Simulation summary

Co2Pt2SiGe (Pm) was studied in PET-OMat-S (machine-learned potential), where its lowest optical phonon frequency at Γ (imaginary shown as negative) equals 62.60 cm-1.
HfGeSi$_{2}$S$_{8}$ (P3m1, #156) was studied in MACE-MPA-0 (machine-learned potential), where its lowest optical phonon frequency at Γ (imaginary shown as negative) equals -120.4 cm-1.
B2 CoAl (Pm-3m) (+4.5% uniaxial strain along [111]) was studied in PBEsol, where its lowest optical phonon frequency at Γ (imaginary shown as negative) equals 278.8 cm-1.
Within revPBE+D3(BJ), Li$_{3}$Pb (Fm$\bar{3}$m, #225) (lattice parameters set to Li$_{3}$Ge values) is found to have a lowest optical phonon frequency at Γ (imaginary shown as negative) of 315.0 cm-1.
ordered Ge$_{0.5}$Si$_{0.5}$O$_{2}$ (I$\bar{4}$, #82) (biaxial ε$_{∥}$ = +1.5%, (001) plane) was studied in PBE, where its lowest optical phonon frequency at Γ (imaginary shown as negative) equals 140.3 cm-1, its mean electronic dielectric constant ε$_{∞}$ equals 2.450, its static refractive index n(0) averaged over directions equals 1.565 and its optical anisotropy Δn (n$_{e}$ − n$_{o}$) equals 0.003.
Within PET-OMAD-S (machine-learned potential), LiAg$_{3}$Cl$_{2}$Br$_{2}$ (P4mm, #99) is found to have a lowest optical phonon frequency at Γ (imaginary shown as negative) of -104.0 cm-1.
Within PBEsol, AlGa$_{2}$P$_{3}$ (I$\bar{4}$m2, #119) (biaxial ε$_{∥}$ = +1%, (001) plane) is found to have a lowest optical phonon frequency at Γ (imaginary shown as negative) of 98.12 cm-1, a mean electronic dielectric constant ε$_{∞}$ of 9.889 and a static refractive index n(0) averaged over directions of 3.145.
Within PBEsol, cubic Ag2O (Pn-3m) (-1.5% biaxial strain in the (001) plane) is found to have a lowest optical phonon frequency at Γ (imaginary shown as negative) of 41.43 cm-1.
Ge$_{7}$C (P3m1, #156) was studied in GFN1-xTB (tight binding), where its lowest optical phonon frequency at Γ (imaginary shown as negative) equals 39.38 cm-1.
ordered Sn$_{0.25}$Ge$_{0.75}$S (Cmmm, #65) was studied in PET-OMAD-S (machine-learned potential), where its lowest optical phonon frequency at Γ (imaginary shown as negative) equals -113.3 cm-1.
Zr$_{2}$OsCo$_{3}$ (R$\bar{3}$m, #166) was studied in MACE-MPA-0 (machine-learned potential), where its lowest optical phonon frequency at Γ (imaginary shown as negative) equals 80.38 cm-1.
InS (C2/m, #12) (+3% biaxial strain parallel to (010), zero out-of-plane strain) was studied in LDA, where its lowest optical phonon frequency at Γ (imaginary shown as negative) equals 60.05 cm-1.
Within PBE, ordered InP$_{0.5}$As$_{0.5}$ (P$\bar{4}$m2, #115) is found to have a lowest optical phonon frequency at Γ (imaginary shown as negative) of 58.04 cm-1.
Within PBEsol, InAlO$_{3}$ (R32, #155) (ε_[0001] = +0.75%, uniaxial) is found to have a lowest optical phonon frequency at Γ (imaginary shown as negative) of 149.7 cm-1, a mean electronic dielectric constant ε$_{∞}$ of 4.128, a static refractive index n(0) averaged over directions of 2.032 and an optical anisotropy Δn (n$_{e}$ − n$_{o}$) of -0.073.
Y$_{4}$InN$_{5}$ (R$\bar{3}$m, #166) was studied in PBEsol, where its lowest optical phonon frequency at Γ (imaginary shown as negative) equals 78.65 cm-1.
Within CHGNet 0.3.0 (machine-learned potential), CaTi$_{2}$GeO$_{6}$ (Fm$\bar{3}$m, #225) (at 9 GPa) is found to have a lowest optical phonon frequency at Γ (imaginary shown as negative) of -348.5 cm-1.
Within LDA, GaAlPSb (P3m1) is found to have a lowest optical phonon frequency at Γ (imaginary shown as negative) of 64.77 cm-1.
A two-dimensional crystal of AgBP$_{2}$S$_{6}$ (isotropic in-plane strain of +1.5%) was studied in MACE-MPA-0 (machine-learned potential), where its lowest optical phonon frequency at Γ (imaginary shown as negative) equals 20.61 cm-1.
Within PET-OMat-S (machine-learned potential), Na$_{2}$CoHfO$_{4}$ (C2/m, #12) is found to have a lowest optical phonon frequency at Γ (imaginary shown as negative) of 114.7 cm-1.
Within EAM (force field), NiCu$_{2}$Al$_{3}$ (P4/mmm, #123) (remark: doubtful: it relaxed to a cell whose proportions differ from the given one's by over 8%) is found to have a lowest optical phonon frequency at Γ (imaginary shown as negative) of 104.4 cm-1.
Within MACE-MPA-0 (machine-learned potential), CaZrSi2 (Amm2) is found to have a lowest optical phonon frequency at Γ (imaginary shown as negative) of 148.1 cm-1.
Within PET-MAD-S 1.6 (machine-learned potential), In$_{4}$NP$_{2}$As (R3m, #160) is found to have a lowest optical phonon frequency at Γ (imaginary shown as negative) of 37.47 cm-1.
ZnSiPSb (Pmm2, #25) was studied in PET-OMat-S (machine-learned potential), where its lowest optical phonon frequency at Γ (imaginary shown as negative) equals 76.16 cm-1.
Within r2SCAN, R8 Si (R-3) is found to have a lowest optical phonon frequency at Γ (imaginary shown as negative) of 152.2 cm-1.
Mg2Zn2TeSe3 (Fmm2) was studied in PBE, where its lowest optical phonon frequency at Γ (imaginary shown as negative) equals 63.74 cm-1, its mean electronic dielectric constant ε$_{∞}$ equals 6.217 and its static refractive index n(0) averaged over directions equals 2.493.
Within PBE, TlLuTe$_{2}$ (R$\bar{3}$m, #166) is found to have a lowest optical phonon frequency at Γ (imaginary shown as negative) of 37.91 cm-1.
Within PET-OMat-S (machine-learned potential), Fe$_{3}$In (Pm$\bar{3}$m, #221) is found to have a lowest optical phonon frequency at Γ (imaginary shown as negative) of 116.7 cm-1.
Y$_{2}$Sc$_{3}$N$_{5}$ (I4/mmm, #139) was studied in MACE-MPA-0 (machine-learned potential), where its lowest optical phonon frequency at Γ (imaginary shown as negative) equals 123.7 cm-1.
A sheet of Ga2SeTe2 (on the lattice of Sb2SeTe2) was studied in LDA, where its lowest optical phonon frequency at Γ (imaginary shown as negative) equals -133.6 cm-1.
β-LiAl (Fd-3m) was studied in r2SCAN, where its lowest optical phonon frequency at Γ (imaginary shown as negative) equals 275.4 cm-1.
LiNbMoO$_{6}$ (R3, #146) was studied in PBE, where its lowest optical phonon frequency at Γ (imaginary shown as negative) equals 120.9 cm-1, its mean electronic dielectric constant ε$_{∞}$ equals 5.734, its static refractive index n(0) averaged over directions equals 2.395 and its optical anisotropy Δn (n$_{e}$ − n$_{o}$) equals -0.135.
Within SevenNet-0 (machine-learned potential), NaCl-type NaBr (ε_[001] = +2%, uniaxial) is found to have a lowest optical phonon frequency at Γ (imaginary shown as negative) of 97.43 cm-1.